B3LYP predicts that trigonal InGa2N3 (space group P3m1) has a theoretical widest gap near the Fermi level of 1.755 eV and a theoretical gap between filled and empty levels of 1.755 eV.
AM05 gives barium-site yttrium in cubic barium difluoride (substitution level 1/8) (remark: doubtful: it includes the strain energy of another functional's geometry) a substitution energy of 2.22 eV.